DFT results

Within PBE, B3N2As (I-4m2) (-1% axial strain in the [100] direction) is found to have a calculated bandgap of 0.5 eV.

Within PBEsol, the La-Y-Sn compound LaYSn6 (Fm-3m) is found to have a bulk modulus B of 64 GPa.

Within optB88-vdW, B1 barium selenide (under 3 GPa pressure) is found to have a calculated bandgap of 2.0 eV. In the lab, BaSe (Fm-3m) at ambient pressure shows a band gap of 3.7 eV.

CdSnSSe (R3m) was studied in PBEsol, where its bulk modulus B equals 66 GPa.